LaLu3N2Se2F2 (Cm) (+1% biaxial strain in the (010) plane, other dimensions held) was studied in r²SCAN, where its mean distance to the nearest neighbour equals 2.383 Å, its shortest distance from N to its first shell of neighbours equals 2.173 Å and its longest distance from N to its first shell of neighbours equals 2.364 Å. Rb₂ZnF₆ (Fm-3m) (constrained to the Rb₂HgF₆ lattice) was studied in r²SCAN, where its mean distance to the nearest neighbour equals 2.143 Å and its mean distance from the Zn site to its 6 nearest neighbours equals 1.880 Å. IrCuAl₂ (P-6m2) (constrained to the NiCuAl₂ lattice) was studied in r²SCAN, where its mean distance to the nearest neighbour equals 2.507 Å and its mean distance from the Ir site to its 12 nearest neighbours equals 2.639 Å. 2H-Si (uniaxial ε_[0001] = +1%, ε_⊥ = 0) was studied in r²SCAN, where its mean distance to the nearest neighbour equals 2.356 Å, its shortest distance from Si to its first shell of neighbours equals 2.356 Å and its longest distance from Si to its first shell of neighbours equals 2.386 Å. VNi (P2/m) (constrained to the VRh lattice) was studied in r²SCAN, where its mean distance to the nearest neighbour equals 2.531 Å and its mean distance from the Ni site to its first shell of neighbours equals 2.700 Å. Within r²SCAN, Al₃PAs₂ (P6₃mc) (constrained to the Ga₃PAs₂ lattice) is found to have a mean distance to the nearest neighbour of 2.408 Å and a mean distance from the Al site to its 4 nearest neighbours of 2.423 Å. B2NP (P-4m2) (+2.4% biaxial strain in the (110) plane, other dimensions held) was studied in r²SCAN, where its mean distance to the nearest neighbour equals 1.780 Å, its shortest distance from B to its first shell of neighbours equals 1.703 Å and its longest distance from B to its first shell of neighbours equals 1.914 Å. NbRuAl (Cmcm) (constrained to the ZrRuAl lattice) was studied in r²SCAN, where its mean distance to the nearest neighbour equals 2.634 Å and its mean distance from the Nb site to its 15 nearest neighbours equals 3.094 Å. Within r2SCAN+D3(BJ), SbSe (P-3m1) (constrained to the SbS lattice) is found to have a mean distance to the nearest neighbour of 2.800 Å and a mean distance from the Se site to its first shell of neighbours of 2.851 Å. Sn₂O₃ (P2₁/c) (constrained to the Pb₂O₃ lattice) was studied in r²SCAN, where its mean distance to the nearest neighbour equals 2.112 Å and its mean distance from the Sn site to its 6 nearest neighbours equals 2.424 Å. Within r²SCAN, RbO4Cl (I-42m) (on the lattice of KO4Cl) is found to have a mean distance to the nearest neighbour of 1.665 Å and a mean distance from the Rb site to its 8 nearest neighbours of 2.820 Å. Within r²SCAN, Nb₂Ta (C2/m) (uniaxial ε_[100] = +1.5%, ε_⊥ = 0) is found to have a mean distance to the nearest neighbour of 2.852 Å, a shortest distance from Ta to its first shell of neighbours of 2.869 Å and a longest distance from Ta to its first shell of neighbours of 2.898 Å.